With HSE12s, we obtain for a sheet of SnGeTe2 (R3m) (1 layer) a calculated minimum direct band gap of 1.426 eV.

Calculations on zinc-site aluminum (11-fold site) in Au1 Ir2 Zn4 (Cmmm) (1 in 16) with HSE06 hybrid DFT yield a density of states within about 0.4 eV of the Fermi energy of 0.201 states/eV per atom.

Calculations on oxygen-site nitrogen in Ba1 O1 Sb2 Sr3 (I4mm) (1 in 5) with SevenNet-l3i5 (machine-learned potential) yield a ΔE_sub of 3.99 eV.

In the lab, Co1 Ni3 (Fm-3m) shows an ordered moment of 1.9 μB (for Co, neutron diffraction). Calculations on Co1 Ni3 (I4/mmm) with HSE06 hybrid DFT yield a largest on-site spin moment of 2.218 μ_B.

With MACE-MPA-0 (machine-learned potential), we obtain for a neutral missing platinum atom (site 1 of 3) in Au1 Ca2 Pt4 Sn3 (P-4m2) (30-atom cell, from the pure elements) an E_form of 1.12 eV.

With AM05, we obtain for a neutral missing bromine atom in Br4 I2 Pd1 Rb2 (I4/mmm) (36-atom cell, from the pure elements) (remark: doubtful: it includes the strain energy of another functional's geometry) an E_form of 1.24 eV.

With DFT (PBEsol), we obtain for Ag3 Hf2 Ni1 (P4mm) a bulk elastic modulus of 147 GPa.

Calculations on neutral cadmium on the mercury site (next to 1 Se and 3 Te) in Cd4 Hg2 Se1 Te5 (P3m1) (36-atom cell, from the pure elements) with PET-MAD-S 1.6 (machine-learned potential) yield an E_form of -0.81 eV.

Calculations on the (001) face of O1 V1 (P4/nmm) (8.9 Å film) with LDA+SOC yield an electron work function of 3.73 eV.

With PET-MAD-S 1.6 (machine-learned potential), we obtain for Cu8 Li1 (C2/m) a volume of 11.5 A^3/atom.

With r²SCAN+rVV10, we obtain for neutral oxygen at an interstitial site in Cu1 Pd14 Pt1 (Amm2) (48-atom cell) a density of states within about 0.4 eV of the Fermi energy of 1.500 states/eV per atom.

With HSE12s, we obtain for a nanosheet of Mo3 S3 Se1 Te2 (Cm) (1 layer) a calculated minimum direct band gap of 1.868 eV and a directional harmonic mean hole mass ⟨1/mh*⟩⁻¹ of 0.697 m_e.

Calculations on a neutral missing niobium atom in Nb1 S6 Se2 W3 (P3m1) (48-atom cell) with r2SCAN meta-GGA yield a density of states within about 0.4 eV of the Fermi energy of 0.145 states/eV per atom.

With MACE-MPA-0 (machine-learned potential), we obtain for aluminum-site gallium in Al2 P2 Sr1 (P6_3/mmc) (1 in 12) a ΔE_sub of 0.08 eV.

Calculations on a neutral missing scandium atom in B6 Nb1 Sc2 (P6/mmm) (27-atom cell, from the pure elements) with PET-MAD-S 1.6 (machine-learned potential) yield an E_form of 4.61 eV.

Calculations on the (100) face of Mo1 V1 (Pmmn) (9.2 Å film) with r2SCAN meta-GGA yield an electron work function of 4.13 eV.

Calculations on the (100) face of Al1 Ni1 W1 (Cmmm) (8.1 Å film) with r²SCAN+rVV10 yield a density of states within about 0.2 eV of the Fermi energy of 0.855 states/eV per atom.

Calculations on hafnium-site tantalum in Cu3 Hf1 Ti1 (P4/nmm) (1 in 8) with OFR2 yield a density of states within about 0.4 eV of the Fermi energy of 0.480 states/eV per atom.

With DFT (PBEsol), we obtain for nitrogen-site sulfur (site 1 of 3) in Cr1 Mg2 N4 Sr1 (Pmn2_1) (1 in 16) a total spin moment ms of the cell of 1 μ_B and a largest on-site spin moment of 0.602 μ_B.

With r2SCAN meta-GGA, we obtain for Al1 Pd1 Pt2 (P4/mbm) a density of states within about 0.4 eV of the Fermi energy of 0.588 states/eV per atom.

Calculations on a neutral missing sulfur atom (site 2 of 2) in Cd6 S2 Se1 Te3 (P3m1) (36-atom cell) with B3LYP yield a calculated widest band gap in the vicinity of the Fermi level of 1.196 eV and a calculated gap between the highest occupied and lowest unoccupied levels of 1.196 eV.

With MS-B86bl, we obtain for B4 Co3 Fe1 (Pm) (remark: doubtful: it includes the strain energy of another functional's geometry) a formation energy of -0.34 eV per atom.

With DFT (PBEsol), we obtain for a neutral Nb vacancy in Sr2Nb2O7 (C2/m) (33-atom cell) (remark: doubtful: the cell isn't fully relaxed) a total spin moment ms of the cell of 3 μ_B and a largest on-site spin moment of 0.592 μ_B.

Calculations on the (101) face of Pt1 V8 (I4/mmm) (11.4 Å film) with DFT (PBEsol) yield a surface energy σ of 2.95 J/m².